Computed values

With HSE06 on r²SCAN geometries (VASP), we obtain for Sn on Si's site at the extrinsic stacking fault on (111) in Si (Fd-3m) (charge 0, relative to its site in the bulk) (remark: not checked against measurements) a site energy (1.2 Å from the fault's middle, in cubic stacking) of -0.010 eV, a site energy (2.0 Å from the fault's middle, in hexagonal stacking) of -0.048 eV and a site energy (4.3 Å from the fault's middle, in hexagonal stacking) of -0.049 eV.
With PBEsol on rescaled r²SCAN geometries (VASP), we obtain for As on Ge's site at the coherent twin boundary on (111) in Ge (Fd-3m) (charge +1, relative to its site in the bulk) (remark: not checked against measurements) a site energy (1.2 Å from the fault's middle, in hexagonal stacking) of -0.035 eV and a site energy (2.1 Å from the fault's middle, in cubic stacking) of -0.017 eV.
With r²SCAN (VASP), we obtain for Sn substituting for Ga at the (110) antiphase boundary in gallium monoarsenide (GaAs) (F-43m) (after in-plane rigid-body translation from the ideal structure, charge state +1, relative to the same site in the bulk) (remark: not checked against measurements) a site energy (0.9 Å from the fault's middle, beside 1 Ga and 3 As) of -0.271 eV, a site energy (3.0 Å from the fault's middle, beside 4 As) of -0.005 eV, a site energy (5.0 Å from the fault's middle, beside 4 As) of -0.001 eV and a site energy (7.0 Å from the fault's middle, beside 4 As) of -0.009 eV.
With HSE06 on r²SCAN geometries (VASP), we obtain for interstitial Na at the quadruple Shockley stacking fault (4,4) on (0001) in SiC (P63mc) (4H polytype, Zhdanov numbers counted towards the Si face, charge +1, relative to its lowest site in the bulk on the polar fault's lower-energy side) (remark: not checked against measurements; uncertain by about 0.01 eV from the potential step across the fault) a site energy (0.0 Å from the fault's middle, beside 3 C and 3 Si) of 0.126 eV.
Calculations on oxygen interstitial at an intrinsic-type stacking fault with (111) fault plane in aluminium (Al) (Fm-3m) (relative to the most stable bulk site) with PBEsol on rescaled r²SCAN geometries (VASP) (remark: not checked against measurements) yield a site energy (2.9 Å from the fault's middle, beside 4 Al) of 0.008 eV.
Calculations on substitutional In on the Ru site at the (111) intrinsic stacking fault in elemental ruthenium (Ru) (Fm-3m) (ΔE = E(site) − E(bulk site)) with PBEsol on rescaled r²SCAN geometries (VASP) (remark: not checked against measurements; the reference site may not be converged) yield a site energy (1.1 Å from the fault's middle, in hexagonal stacking) of 0.739 eV, a site energy (3.2 Å from the fault's middle, in cubic stacking) of 0.183 eV and a site energy (5.4 Å from the fault's middle, in cubic stacking) of -0.091 eV.